Computed values

Task: estimate the GGA-PBEsol result for triclinic RbSnGaF6 (P1) (using the RbSnAlF6 cell parameters).
Answer: lowest zone-center optical phonon frequency (negative if imaginary) 44.73 cm⁻¹, mean clamped-ion dielectric constant 2.595 and zero-frequency electronic refractive index (directional average) 1.611

Task: estimate the MACE-MPA-0 (machine-learned potential) result for cubic ordered KBaAs0.75P0.25 (P-43m).
Answer: volume 38.9 Å^3/atom

Task: estimate the r²SCAN result for CsCuSe (Cmcm) (-1.2% uniaxial strain along [100]).
Answer: unit-cell parameter a 5.470 angstrom, unit-cell edge length b 15.53 angstrom, unit-cell parameter c 5.161 angstrom, D_calc 4.172 g/cm³, average nearest-neighbor distance 2.734 angstrom and shortest Se–neighbor distance in the first coordination shell 2.268 angstrom

Q: What does PET-OMat-S (machine-learned potential) give for TiNiB4 (Cmmm)?
A: The lowest zone-center optical phonon frequency (negative if imaginary) is 94.75 cm⁻¹.

Task: estimate the GGA-PBEsol result for MgCd2CuO4 (R3m).
Answer: total magnetic moment per atom 0.09 μB per atom

Task: estimate the GGA-PBEsol result for orthorhombic BaAlIn2Ge (Imm2).
Answer: lowest zone-center optical phonon frequency (negative if imaginary) 38.49 cm⁻¹, λ_ep 0.532 and electron MFP at 300 K 6.629 nm

Task: estimate the MS-B86bl result for tetragonal MgCuAl (I4mm).
Answer: enthalpy of formation -0.11 eV per atom

Q: What does HSE06+D3(BJ) give for monoclinic SnPt3S8 (C2/m)?
A: The calculated minimum direct band gap is 1.661 eV.

Q: What does r²SCAN give for orthorhombic ordered Cs0.5Rb0.5AuO2 (Amm2) (3 GPa)?
A: The volume is 20.0 Å^3/atom.

Task: estimate the GGA-PBEsol result for BaLa2Pt3Sn3 (R32).
Answer: density of states N(E) averaged over approximately E_F ± 0.4 eV 0.618 states/eV per atom and highest Γ-point phonon frequency of the simulation cell 187.8 cm⁻¹

Q: What does GGA-PBEsol give for hexagonal FrMgI3 (P63/mmc)?
A: The volume is 40.3 Å^3/atom.

Task: estimate the HSE result for cubic ordered Ba0.5Ca0.5GeO3 (Fm-3m).
Answer: calculated minimum direct band gap 1.814 eV and harmonic mean of the directional hole effective masses 0.931 m₀

Task: estimate the LAK result for cubic ordered LiMg0.5Cd0.5 (Fm-3m).
Answer: enthalpy of formation -0.16 eV per atom

Task: estimate the PET-OMat-S (machine-learned potential) result for tetragonal AgAlSnS4 (I-4) (+0.8% biaxial strain parallel to (001)).
Answer: energy difference ΔE with respect to the unstrained lattice 0.338 meV/atom and avg. in-plane stress (+ = tension) 0.279 GPa

Task: estimate the AM05 result for rhombohedral Sc3O (R-3c).
Answer: density of states N(E) averaged over approximately E_F ± 0.2 eV 1.136 states/eV per atom

Q: What does HSE give for rhombohedral Ga3BP4 (R3m) (+1% [0001] uniaxial strain)?
A: The calculated minimum direct band gap is 1.613 eV.

Q: What does GGA-PBEsol give for orthorhombic Y2BiSbO8 (Cmmm) (remark: without LO-TO splitting)?
A: The highest Γ-point phonon frequency is 709 cm⁻¹.

Task: estimate the HSE06+D3(BJ) result for trigonal ordered Al0.25Ga0.75SeF (P3m1).
Answer: K_0 34 GPa

Q: What does r²SCAN give for monoclinic Na2TiO3 (C2/c)?
A: The volume is 13.2 Å^3/atom.

Q: What does GGA-PBEsol give for trigonal SnSi5 (P3m1)?
A: The K_0 is 79 GPa.

Q: What does r²SCAN give for hexagonal Nb4TiCN4 (P-6m2)?
A: The volume is 10.8 Å^3/atom.

Q: What does optB88-vdW give for cubic VMoIr6 (Fm-3m) (remark: doubtful: it includes the strain energy of another functional's geometry)?
A: The enthalpy of formation is -0.38 eV per atom.

Q: What does optB86b-vdW give for orthorhombic ScAu4In (Cmmm) (remark: doubtful: it includes the strain energy of another functional's geometry)?
A: The enthalpy of formation is -0.51 eV per atom.

Q: What does GGA-PBEsol give for rhombohedral ZnHfN2 (R-3m)?
A: The enthalpy of formation is -1.02 eV per atom.